Simulation summary

| crystal | system | method | remark | bond length d_O–H in the product for the bond formed in the reaction [Å] |
|---|---|---|---|---|
| NH2-terminated α-cristobalite SiO2(101) at 4.9 NH2 nm⁻² | etch step (*O)Si(OH)3 + H2O(g) → *OH + Si(OH)4(g) (H2O breaking the last Si-O back bond; once the site has reacted with 2 H2O), 1.63 nm² cell | r²SCAN+rVV10 | the surface is metastable, as it has a lower form | 0.98 |